When Zn5MgO6 [C2, #5] is calculated with MACE-MPA-0 (machine-learned potential) (remark: without LO-TO splitting), the top zone-centre optical mode is 518 cm^-1.

We ran SevenNet-l3i5 (machine-learned potential) on NiIrGe2 [Pmn21, #31] (remark: without LO-TO splitting) and found that its top zone-centre optical mode is 254 cm^-1.